Calculated properties

We ran PBE on Si substituting for Al in Mn2AlAs [P2_1] (12.5% Si) and found that its lattice constant a is 4.707 Å, its unit cell dimension b is 4.716 Å, its cell length c is 4.788 Å, its ⟨dNN⟩ (dopant site, 13-fold coordination) is 2.699 Å and its per-atom volume change ΔV/V0 is -0.814 %.